Computed values

When the (11-20) surface of TiBi2AlO6 [R-3] (8.3 Å film) is calculated with GGA-PBEsol, the work function is 4.14 eV.
When the rhombohedral Si<sub>3</sub>C (11-20) surface [R3m] (13.2 Å thick) is calculated with Tersoff (force field), the surface energy is 0.81 J/m².
When monoclinic ordered Ge<sub>0.75</sub>Si<sub>1.25</sub>C [Pm] is calculated with r²SCAN, the mean distance from Ge to its nearest neighbour is 2.092 Å.
When the monoclinic IrCoSi<sub>2</sub> (100) surface [P2<sub>1</sub>] (13.7 Å thick) is calculated with GGA-PBE (remark: doubtful: it includes the strain energy of another functional's geometry), the surface energy is 2.13 J/m².
We ran GGA-PBE on Hf4Zr2C5N [Pm] (remark: doubtful: it includes the strain energy of another functional's geometry) and found that its energy of formation is -1.13 eV per atom.
We ran MACE-MPA-0 (machine-learned potential) on cubic ordered GaSb<sub>0.75</sub>As<sub>0.25</sub> [P-43m] and found that its highest zone-centre vibration of the computed cell is 218.2 cm⁻¹ and its energy of mixing from GaAs and GaSb in the F-43m structure is 15.70 meV/atom.
When hexagonal MgAl<sub>3</sub>B<sub>8</sub> [P6/mmm] is calculated with GGA-PBE, the bulk modulus is 177 GPa.
We ran HSEsol on a free-standing 2D crystal of CrNbSe<sub>4</sub> and found that its net moment is 0.48 μB per atom.
We ran LDA on a sheet of CdCl2-type CoCl2 [R-3m] (4 layers) and found that its work function is 6.39 eV.
We ran GLLB-SC on α-PtO<sub>2</sub> [P-3m1] and found that its mean electron mass is 1.05 electron masses.
When the orthorhombic Ge<sub>5</sub>Si (100) surface [Imm2] (slab thickness 8.0 Å, H-passivated) is calculated with LAK, the ionization potential is 4.70 eV.
We ran BLYP on monoclinic ordered In<sub>0.2</sub>Ga<sub>0.8</sub>Sb [Cm] (remark: doubtful: it includes the strain energy of another functional's geometry) and found that its energy of formation is -0.15 eV per atom.